Simulation summary

Compound & Space group & Case & Method & Remark & Surface energy σ [J/m^2] \\
\hline
orthorhombic ScYBaTe$_4$ & Pnma & (001) surface & r²SCAN & - & 0.51 \\
Ni7GaO12 & R3 & (0001) surface & r²SCAN & - & 1.01 \\
monoclinic In$_{18}$TlSb$_5$S$_{36}$ & Pm & (20-1) surface & r²SCAN & may be polar & 0.24 \\
trigonal AlBe$_4$Si$_2$C$_4$N & P3m1 & (11-20) surface & r²SCAN & - & 2.41 \\
orthorhombic Cr$_2$AlO$_5$ & Cmcm & (023) surface & r²SCAN & - & 1.07 \\
triclinic C$_{12}$As$_4$N$_{12}$F$_{31}$I & P1 & (100) surface & r2SCAN+rVV10 & - & 0.10 \\
tetragonal Ga$_2$AgHf$_7$ & P4/mmm & (115) surface & r²SCAN & - & 1.81 \\
Sc5Se5S3 & P21 & (010) surface & r2SCAN+rVV10 & - & 0.51 \\
Hf3GeN & Cmcm & (130) surface & r²SCAN & - & 1.63 \\
orthorhombic AlCu$_2$ & Cmcm & (001) surface & r²SCAN & - & 1.30 \\
trigonal Ca$_8$Ba$_4$H$_{21}$F$_3$ & P321 & (0001) surface & r²SCAN & may be polar & 0.64 \\
trigonal BiSBr & P-3m1 & (0001) surface & r2SCAN+rVV10 & - & 0.11 \\